Calculated properties

α-cristobalite SiO2(101) with 4.9 single Si-OH groups per nm², reaction O-WF5* + N2H4 → O-WF4(NHNH2)* + HF (co-reactant's ligand exchange; following O-H* + WF6 → O-WF5* + HF; the grafted W is bonded to one O of the surface), 1.63 nm² slab cell / r²SCAN+rVV10 / d(W–N) at the TS (bond formed): 2.11 angstrom / d(H–O) at the TS (bond formed): 1.13 angstrom / d(H–F) at the TS (bond formed): 1.25 angstrom / transition-state interatomic distance of the N–H bond broken in the reaction: 1.40 angstrom / transition-state interatomic distance of the O–H bond broken in the reaction: 1.10 angstrom / transition-state interatomic distance of the W–F bond broken in the reaction: 2.27 angstrom